Within optB88-vdW//rev-vdW-DF2, adsorbed SiHOC(CH$_{3}$)(CHC(CH$_{3}$)(O)) on CoSi(100) with Co/Si termination (remark: the same calculation in rev-vdW-DF2 missed its lab check) is found to have an energy of formation from CH$_{4}$(g), H$_{2}$O(g), SiH$_{4}$(g) and H$_{2}$(g) of 2.75 eV.
α-PbO2-type TiO2 with 1 Sr for Ti and 2 F for O in 8 formula units (lowest arrangement found, stress-free) was studied in HSE06 on r²SCAN+rVV10 geometries (remark: the same calculation in r2SCAN+rVV10 missed its lab check; the α-PbO2-type cell is partly reconstructed; these methods wrongly put other TiO2 phases below rutile; the α-PbO2-type cell's phonons weren't tested), where its relative energy (rutile = 0) equals 14.7 meV per formula unit.
Al$_{2}$BaSi$_{2}$ (I4/mmm, no. 139) (r2SCAN structure) was studied in HSE06 + Boltzmann transport with a constant mean free path (remark: the same calculation in r2SCAN missed its lab check; a component's sign depends on the scattering that is assumed), where its initial slope dρ_H/dB of the ordinary Hall resistivity for B ∥ a at 295 K (negative if electron-like) equals 16.7 ×10⁻¹⁰ m³/C, its normal Hall coefficient at 295 K in a weak magnetic field parallel to c (negative for n-type conduction) equals 0.178 ×10⁻¹⁰ m³/C and its direction-averaged initial slope dρ_H/dB of the ordinary Hall resistivity at 295 K (negative if electron-like) equals 11.2 ×10⁻¹⁰ m³/C.
an O vacancy near the interface of amorphous HfO2 on amorphous In2O3 (2.4 Å into the amorphous In2O3 from interface 1, total charge +1, reaction: H in the O vacancy → the vacancy + H on a nearby anion) was studied in HISS + transition-state theory with a kT/h prefactor (remark: one path at one site in one model; an end point may not be fully relaxed; may include a change elsewhere in the stack; not checked against measurements), where its common logarithm of the forward rate coefficient in s⁻¹, with zero-point correction, at 125 °C equals -6.1 and its common logarithm of the forward rate coefficient in s⁻¹, with zero-point correction, at 400 °C equals 1.9.
benzotriazole adsorbed on hydroxylated α-Al2O3(0001), with 15.3 bridging OH per nm² (coverage 0.73 per nm², intact) was studied in RPBE-D3//r²SCAN+rVV10 (remark: not checked against measurements), where its adsorption energy (negative if bound) equals -0.99 eV.
Within PBEsol on r²SCAN+rVV10 geometries, Hf in place of Al at the 180° domain wall on (11-20) in wurtzite AlN (the armchair inversion boundary, charge +1, one defect per 107 Å² of wall) (remark: not checked against measurements; uncorrected for its images' field, which can attract the wall) is found to have a binding energy between defect and domain wall, E$_{b}$ > 0 for attraction of 0.034 eV and an absolute domain-to-domain energy difference of the defect of 0.000 eV.
The removal of one surface atom as SiO(g) on 4H-SiC(0001), with one H on each top Si atom, after adsorbing 24.4 O per nm² (0.98 nm² cell) was studied in r²SCAN+rVV10 (remark: not checked against measurements; a rebuilt layer, which a real surface needn't reach; an upper bound; on the hexagonally stacked one of this polytype's two terraces), where its lowest-energy removal cost among the sites examined, any ligands taken off the surface equals 9.04 eV.
MoO$_{2}$Cl$_{2}$* dissociation to MoO$_{2}$Cl* + Cl* on Si/Mo(110) with 10.7 Si atoms/nm² (1.12 nm² cell) was studied in harmonic transition-state theory on optB88-vdW//rev-vdW-DF2 (remark: the same calculation in rev-vdW-DF2 missed its lab check on clean surfaces' barriers; an adsorbed state may be short-lived; may be too fast, as any rise to the separated fragments isn't counted), where its log10 of the forward rate constant in s⁻¹ at 200 °C equals 9.8, its log10 of the forward rate constant in s⁻¹ at 300 °C equals 10.3 and its log10 of the forward rate constant in s⁻¹ at 400 °C equals 10.7.
Within LAK + Boltzmann transport with a constant mean free path, Al$_{12}$Mo (Im$\bar{3}$, no. 204) (r2SCAN structure) (remark: the same calculation in r2SCAN missed its lab check) is found to have an ordinary low-field Hall coefficient R$_{H}$ at 295 K (negative for electrons) of -4.95 ×10⁻¹⁰ m³/C.
Within RPBE + transition-state theory with r²SCAN vibrations, NiAl$_{3}$ (Pnma, no. 62) (stoichiometric crystal) (remark: the same calculation in r2SCAN missed its lab check on diffusion in compounds; leaves out a mechanism that could be faster; a lower path may exist) is found to have an E$_{a}$(Ni, ∥ c, 300 °C) for net transport, non-tracer of 2.33 eV, a log₁₀ of the c-axis Ni diffusivity for net mass transport (not the tracer diffusivity) in cm²/s at 100 °C of -32.2, a log₁₀ of the c-axis Ni diffusivity for net mass transport (not the tracer diffusivity) in cm²/s at 300 °C of -21.2 and a log₁₀ of the c-axis Ni diffusivity for net mass transport (not the tracer diffusivity) in cm²/s at 400 °C of -18.2.
an unsupported 5-cation-layer HfO$_{2}$ ($\bar{1}$01) slab cleaved from the monoclinic P21/c phase (bare) was studied in PBEsol on r²SCAN+rVV10 geometries (remark: not checked against measurements), where its specific surface energy (mean of both faces) equals 1.50 J/m², its energy difference E − E$_{m}$ (m: bulk monoclinic P21/c phase) equals 647.9 meV per cation and its unsigned vacuum potential jump ΔV$_{vac}$ between opposite faces equals 0.00 eV.
The reaction SiHCl* → Si* + HCl(g) (elimination from an adsorbed fragment; the group's Cl leaves with one of its own H atoms) bridging the two atoms of one dimer (Ge and Ge) on Si(001)-(2×1) with its surface layer replaced by Ge, otherwise H-covered (2.36 nm² cell) was studied in transition-state theory on HSE06-D3(BJ)//r²SCAN+rVV10 with a CCSD(T) cluster correction (remark: not checked against measurements), where its log10 of the rate constant in s⁻¹ at 400 °C equals -6.6, its log10 of the rate constant in s⁻¹ at 600 °C equals -1.9, its log10 of the rate constant in s⁻¹ at 800 °C equals 1.1 and its log10 of the rate constant in s⁻¹ at 1000 °C equals 3.1.
Within transition-state theory with Eckart tunneling on ωB97M-V//ωB97X-D3(BJ), the protolytic elimination of H$_{2}$ from SiH$_{2}$Cl$_{2}$ + HCOOH to form SiHCl$_{2}$OCHO in the gas phase (remark: this method missed its lab check on rates) is found to have a base-10 logarithm of the high-pressure-limit probability of reaction per collision at 100 °C of -18.1, a base-10 logarithm of the high-pressure-limit probability of reaction per collision at 200 °C of -15.5, a base-10 logarithm of the high-pressure-limit probability of reaction per collision at 300 °C of -13.8 and a base-10 logarithm of the high-pressure-limit probability of reaction per collision at 400 °C of -12.6.
Within r2SCAN, an O atom (bonded to 2 In and 2 Ga at 2.00 to 2.25 Å) in amorphous In-Ga-Zn-O (In:Ga:Zn = 1:2:1) (defect-free, quenched sample 2) (remark: such values missed their lab check; a learned potential made the glass) is found to have a ¹⁷O quadrupolar coupling constant C_Q of 3.27 MHz and a η (EFG) of 0.26.
Within r²SCAN on HSE06 geometries, a native oxygen interstitial ($\mathrm{O_{i}}$) in ZnGaInO$_{4}$ (P2/m, no. 10) (Ga and Zn ordered in rows, charge -1, spin 1/2, about Cs symmetry, nucleus: Ga with 5 O at 1.90 to 1.94 Å, 1.92 Å from the atom with the most spin) (remark: this charge is never the stable one; the state is in doubt; the isotropic part lacks core polarization; in a test radical the isotropic part was over 25% off the all-electron value) is found to have an A$_{iso}$(⁶⁹Ga) of -52.2 MHz and an axial hyperfine coupling constant b of ⁶⁹Ga (with A∥ = a + 2b) of 1.43 MHz.
Within r²SCAN+rVV10, wz-GaN:Be,Ti with 12.5% Be and 12.5% Ti as percentages of all cation sites (stress-free, one quasi-random Ga36Be6Ti6N48 cell) (remark: not checked against measurements) is found to have a unit-cell parameter a of 3.154 angstrom and a c-axis length of 5.087 angstrom.
anatase-type TiO$_{2}$ with Si occupying 1 of the Ti sites in 8 formula units ((101) film at -2% biaxial strain, space group Cm, the ideal anatase cell's axes, single domain at 0 K and fixed strain) was studied in r²SCAN+rVV10 with PBEsol's Born charges and ε∞ (remark: this method missed its lab check), where its directionally averaged static relative permittivity ε$_{r}$ equals 32.9, its total (electronic + ionic) out-of-plane dielectric constant equals 44.2, its static dielectric constant along a equals 44.5, its b-axis static k value equals 32.0 and its static permittivity parallel to the c axis equals 22.4.
Bis(dimethylamino)dimethylsilane adsorbed on amorphous WO$_{3}$ with an OH density of 4.1 nm⁻², as a model of native W oxide (1.46 nm² cell, gas at 10 Pa) was studied in transition-state theory on HSE06-D3(BJ)//r²SCAN+rVV10 (remark: not checked against measurements; one patch of a glass that a learned potential made), where its common logarithm of the fraction of sites occupied by the intact molecule at equilibrium at 250 °C, disregarding reactions equals -9.1.
A surface Ru atom (bonded to 6 Al and 4 Ru, and to Cl of the adsorbate; 0.1 Å above the adsorbate-free surface's top heavy atom; one of 2 alike) beside reacted BCl3 (split into BCl2 (on Ru) and Cl (on Al and Ru)) on bare RuAl(110) (coverage 1.00 per nm²) was studied in r²SCAN+rVV10 (remark: other products may be lower), where its smallest bonded Ru–Al distance equals 2.52 angstrom, its distance from Ru to its farthest bonded Al neighbor equals 2.64 angstrom, its length of the shortest ruthenium–ruthenium bond equals 2.95 angstrom, its upper end of the Ru–Ru bond-length range equals 3.04 angstrom and its ruthenium–chlorine bond distance to the adsorbate equals 2.47 angstrom.
Within rev-vdW-DF2, the reaction Ru(Me-amd)2* + O* → Ru(CH3NC(CH3)NCH2)(Me-amd)* + OH* on Ru(0001) (Me-amd: N,N'-dimethylacetamidinate) (remark: this method missed its lab check) is found to have a reaction barrier referenced to the separately adsorbed reactants of 1.48 eV.
an isolated pair of neutral S and Pt atoms (lowest electronic state found, head-on collision, by centre-of-mass energy) was studied in scalar-relativistic CCSD(T) (remark: not checked against measurements; lacks spin-orbit coupling, which matters here), where its minimum internuclear distance at a collision energy of 1 eV equals 1.622 angstrom, its minimum internuclear distance at a collision energy of 3 eV equals 1.570 angstrom, its minimum internuclear distance at a collision energy of 10 eV equals 1.453 angstrom, its minimum internuclear distance at a collision energy of 30 eV equals 1.281 angstrom and its minimum internuclear distance at a collision energy of 100 eV equals 1.049 angstrom.
Within HSE06, a C dangling bond with three Si neighbors and an added Cl atom near the polar 4H-SiC/SiO$_{2}$ interface (0.9 Å into the 4H-SiC from interface 2, the C face, (000-1), of 4H-SiC against SiO2) (remark: one site in one model; the site was built around H, so may be tight; a lower structure may be missing; not checked against measurements) is found to have a ΔE$_{r}$ for passivation at E$_{F}$ = (E$_{c}$ + E$_{v}$)/2 of 4H-SiC (atoms exchanged with Cl$_{2}$ molecules, negative = exothermic) of -0.96 eV and a passivation reaction energy (negative if exothermic) from HCl, releasing 1/2 H2 (Fermi level at mid-gap of 4H-SiC) of 0.02 eV.
Within HSE06 ΔSCF on r²SCAN+rVV10 geometries, a C atom (in C3H9Si; bonded to 3 H and Si; one of 3 alike) of the adsorbed product of the step SiMe3(NMe2) → SiMe3* + NMe2* on pristine InP (110) facet (coverage 0.68 per nm²) (remark: not checked against measurements; the product may have lower forms) is found to have a C 1s core-electron binding energy (CEBE) relative to that of C with 3 H and one Si as bonded neighbours in the free Me3SiNMe2 molecule of -0.88 eV.
CHCCH* on the N-terminated ε-TaN(10$\bar{1}$1) surface was studied in RPBE//rev-vdW-DF2 (remark: the same calculation in rev-vdW-DF2 missed its lab check), where its formation energy relative to CH$_{4}$(g) and H$_{2}$(g) equals 3.64 eV.